Simulation summary

| Crystal | Symmetry | Theory | Energy of formation [eV/atom] | observed |
|---|---|---|---|---|
| Cs2La2CeSe6 | C2/m | r2SCAN+rVV10 | -2.01 | - |
| Ba5RhSb2 | No. 55 | r2SCAN+rVV10 | -0.94 | - |
| MgHf2ZrN4 | No. 74 | r2SCAN | -1.79 | - |
| PdPt2Cu5 | I4/mmm | r2SCAN | -0.14 | - |
| Sr6Zn5Al | No. 65 | r2SCAN | -0.16 | - |
| K4Br3Cl | Pm-3m | r2SCAN+rVV10 | -2.05 | - |
| Bi2O(SeO4)2 | P-1 | r2SCAN | -0.99 | - |
| CaFe2AmO6 | P21 | r2SCAN+U | -2.44 | - |
| GaIr2O6 | No. 150 | r2SCAN | -1.14 | - |
| ordered Ba0.5Sr0.5Hf0.5Zr0.5O3 | No. 4 | r2SCAN | -3.61 | - |
| FeNi3Rh2 | No. 12 | r2SCAN | -0.03 | - |
| Na2SiO2(OH)2·4H2O | P-1 | r2SCAN+rVV10 | -1.51 | formation enthalpy -720 kcal/mol for Na2SiO3(H2O)5, or -1.487 eV/atom (298 K) |